Compound; Case; Theory; d_min(N_ads-Cu_surf) [angstrom]
NMe3 adsorbed on bare Cu(111); coverage 1.14 per nm², intact; rev-vdW-DF2; 2.24